Calculated properties

We ran r²SCAN on the Ru5Ni2(11-20) surface (space group R-3m, #166) (d_slab = 6.6 Å) and found that its surface energy σ is 2.7 J/m^2. When Ca2Pd4ZnGe3 (space group P-4m2, #115) is calculated with SOGGA11, the DOS near EF (about ±0.4 eV) is 0.504 states/eV per atom. We ran r²SCAN on copper on the cadmium site in BaCdOSe (space group P63mc, #186) (on 1 of 8 sublattice sites) and found that its unit-cell parameter a is 4.284 Å, its c-axis lattice parameter is 12.61 Å, its average distance from the dopant atom to the nearest neighboring atom is 1.865 Å and its relative change in mean atomic volume is -1.554 %. When a (10-10) surface slab of BaRh2In (thickness: approx. 12 Å, indexing: ordered cell, substitution: Ir for outermost Rh) is calculated with r²SCAN, the work function φ is 3.1 eV. When Si8CGe7 (space group Cm, #8) is calculated with GGA-PBEsol, the unit-cell parameter a is 12.51 Å, the lattice parameter b is 7.584 Å and the c-axis lattice parameter is 9.060 Å. We ran MACE-MPA-0 (machine-learned potential) on Cu2Ni5 (space group C2/m, #12) and found that its bulk modulus K is 175 GPa. When the CaAu2Si2(100) surface (space group I4/mmm, #139) (d_slab = 6.5 Å) is calculated with HSE12+SOC (remark: doubtful: it includes the strain energy of another functional's geometry), the surface energy σ is 1.0 J/m^2. We ran GGA-PBEsol on the Tb2B2C3(100) surface (space group Cmmm, #65) (d_slab = 5.0 Å) and found that its surface energy σ is 1.8 J/m^2.